| Formula | Symmetry | Case | Theory | Remark | Surface energy [J/m^2] |
|---|---|---|---|---|---|
| triclinic In₂TiS₅ | P1̄ | (010) surface plane | r2SCAN+rVV10 | - | 0.44 |
| rhombohedral AlSi₂C₂N | R3m | (101̄1) surface plane | r2SCAN | may be polar | 3.39 |
| rhombohedral Ta₃N | R3̄c | (101̄4) surface plane | r2SCAN | - | 2.72 |
| rhombohedral Sr₄Ti₃Nb₂O₁₅ | R3̄m | (112̄6) surface plane | r2SCAN | perhaps lowered by a distortion | 1.27 |
| FeNiB2 | P21/m | (110) surface | r2SCAN | - | 2.47 |
| cubic Nb₆IrSi | Pm3̄ | (100) surface plane | r2SCAN | - | 2.36 |
| hexagonal ScAs (scandium arsenide) | P6̄m2 | (303̄1) surface plane | r2SCAN | perhaps lowered by a distortion | 0.96 |
| orthorhombic SrLu₂O₄ (strontium lutetium oxide) | Cmcm | (001) surface plane | r2SCAN | - | 1.25 |